First-principles data

At the r2SCAN meta-GGA level, lithium niobate (R3c, No. 161) (LiNbO3-type structure, in uniaxial strain normal to (0001), lateral lattice held) shows a longitudinal elastic constant CL in the small-strain limit of 242 GPa. At the r2SCAN meta-GGA level, gallium arsenide (F-43m, No. 216) (in uniaxial strain normal to (100), lateral lattice held) shows a longitudinal elastic constant CL in the small-strain limit of 116 GPa. At the r2SCAN meta-GGA level, aluminum nitride (P63mc, No. 186) (wurtzite structure, in uniaxial strain normal to (0001), lateral lattice held) shows a longitudinal elastic constant CL in the small-strain limit of 386 GPa. At the r2SCAN meta-GGA level, germanium (Fd-3m, No. 227) (in uniaxial strain normal to (100), lateral lattice held) shows a longitudinal elastic constant CL in the small-strain limit of 124 GPa. At the r2SCAN meta-GGA level, cobalt disilicide (Fm-3m, No. 225) (fluorite-type structure, in uniaxial strain normal to (111), lateral lattice held) shows a longitudinal elastic constant CL in the small-strain limit of 336 GPa. According to r2SCAN meta-GGA, nickel monoaluminide (Pm-3m, No. 221) (in uniaxial strain normal to (111), lateral lattice held) has a longitudinal elastic constant CL in the small-strain limit of 355 GPa. At the r2SCAN meta-GGA level, tungsten disilicide (I4/mmm, No. 139) (C11b structure, in uniaxial strain normal to (110), lateral lattice held) shows a longitudinal elastic constant CL in the small-strain limit of 506 GPa.